crystal  symmetry  system  theory  remark  result  measured
Li2BaGeSTeSe2  Cm  -  MACE-MPA-0 (machine-learned potential)  -  E_f -1.11 eV per atom  -
YBi3Mo4N12  C2, no. 5  -  PET-OMAD-S (machine-learned potential)  -  E_f -0.25 eV per atom  -
Mg2SiS4  P-3m1, no. 164  +2% uniaxial strain along [11-20], other dimensions held  r2SCAN+D3(BJ)  -  CBM effective mass 0.34 m₀  -
NbZn2In  P4/mmm, no. 123  -  PBEsol+DMFT  -  largest screened d-shell local moment in the paramagnetic phase 0.100 μ_B; maximum equal-time d-shell moment 1.743 μ_B; quasiparticle mass enhancement 1.097  -
Cu2In2SnSb  R3m, no. 160  -  r²SCAN  doubtful  density of states N(E) averaged over approximately EF ± 0.2 eV 0.314 states/eV per atom  -
Sn3PbO8  Pm, no. 6  +2% biaxial strain in the (001) plane  revTPSS  -  cell volume per atom 12.5 Å³/atom  -
C10H16O5  P1, no. 1  at 2 GPa  PET-OMAD-S+D3(BJ) (machine-learned potential)  without LO-TO splitting  highest-frequency Γ mode without LO–TO splitting 3210 cm⁻¹  -
NaSr2Ca2B3N6  Fmmm, no. 69  -  SevenNet-l3i5 (machine-learned potential)  -  lowest Γ-point phonon frequency excluding acoustic modes (imaginary reported as negative) 62.44 cm⁻¹  -
FeRuZn6  Cmcm, no. 63  +1.5% shear strain between [010] and [001]  r²SCAN  -  nearest-neighbor distance averaged over all atoms 2.600 Å; shortest Zn–neighbor distance in the first coordination shell 2.570 Å; largest Zn–ligand distance in the first coordination shell 2.784 Å  -
Sc6C2N  C2/m  -  vdW-DF3-opt2  -  calculated bandgap energy 0.00 eV  -
Y2ScZn6Al6  Fmmm  -  PET-OMat-S (machine-learned potential)  -  cell volume per atom 18.2 Å³/atom  -
K2SI3Br3  Fmm2, no. 42  -  PBEsol  -  E_f -0.88 eV per atom  -
Mn3Si  Pm-3n, no. 223  -  r²SCAN  doubtful  longitudinal sound speed in the polycrystalline material 7.402 km/s; isotropic aggregate VS 3.039 km/s; θD from the mean sound velocity 455.8 K  -
Fe2Ir4Ni3  C2/m, no. 12  -  PET-OMat-S (machine-learned potential)  not the ground state  bulk modulus 188 GPa  -
Mn2Co2Al7  C2/m, no. 12  -1% biaxial strain in the (001) plane  PBEsol  -  strain energy per atom 2.328 meV/atom; avg. in-plane stress (+ = tension) -2.878 GPa  -
Ag2Cu5  I4/mmm, no. 139  -  r²SCAN  -  cell volume per atom 13.1 Å³/atom  -
CS2  P42/mnm  -  HSE06+D3  -  ρ 1.358 g/cm³; nearest-neighbor distance averaged over all atoms 1.541 Å; cell parameter a 5.448 Å; unit-cell parameter c 6.275 Å; avg. 1NN shell distance (S site) 1.541 Å  CS2 (Cmce): density = 1.554 g/cm³
La2FeIr4Sn3  P-4m2, no. 115  -  optB86b-vdW  -  magnetic moment per atom 0.26 μ_B/atom  -
NaPbLaBr6  P3  -  HSE06  -  cell volume per atom 29.3 Å³/atom  -
HfTe2  I-42d, no. 122  on the lattice of GeTe2  M06-HF  -  calculated smallest direct gap 5.828 eV  -
MnPt2Ni8  C2/m, no. 12  -  SevenNet-0 (machine-learned potential)  -  lowest Γ-point phonon frequency excluding acoustic modes (imaginary reported as negative) 89.74 cm⁻¹  -
CaZn  Cmcm, no. 63  -  SevenNet-l3i5 (machine-learned potential)  -  cell volume per atom 26.9 Å³/atom  -
NiCo6Ge  P-6m2, no. 187  -  PBEsol+SOC  -  magnetic moment per atom 1.15 μ_B/atom  -
Bi4As2S3  P-3m1  -  rVV10  -  lowest Γ-point phonon frequency excluding acoustic modes (imaginary reported as negative) -30.97 cm⁻¹  -